a-InGaZnO (In:Ga:Zn = 3:2:1), O atom (bonded to 3 In and 1 Ga at 1.92 to 2.18 Å), pristine structure from quench run 1 by r2SCAN with semicore states (remark: such values missed their lab check; a learned potential made the glass) → ¹⁷O quadrupolar coupling constant C_Q 2.18 MHz
reaction CH3C(CH)NC* + O* → CH3C(C)NC* + OH* on the Ni(111) surface by harmonic transition-state theory on rev-vdW-DF2 (remark: this method missed its lab check on barriers) → log10(kf/s⁻¹) at 200 °C, per site at unit coverages 1.7, log10(kf/s⁻¹) at 300 °C, per site at unit coverages 3.7, log10(kf/s⁻¹) at 400 °C, per site at unit coverages 5.2, common logarithm of the rate constant of the back reaction in s⁻¹ per site, at 300 °C and unit coverages 3.5
amorphous form of ZrF4, reaction Zr* + 4 F* + 2 Hacac(g) → Zr vacancy + ZrF2(acac)2(g) + 2 HF(g) at a top Zr atom (originally bonded to 6 F), A = 1.39 nm² per surface cell by rev-vdW-DF2//r2SCAN+rVV10 (remark: r2SCAN+rVV10 missed its lab check on which materials etch; one site of one small amorphous model) → overall reaction energy per atom removed 2.15 eV
gas-phase reaction SiI3OC(CH3)(CHC(CH3)(O)) → CH3CCC(CH3)O + SiI3OH by RPBE//PBE0-D3(BJ) (remark: the same calculation in ωB97M-V missed its lab check on main-group barriers) → activation enthalpy ΔH‡ at 298 K, one step 251.8 kJ/mol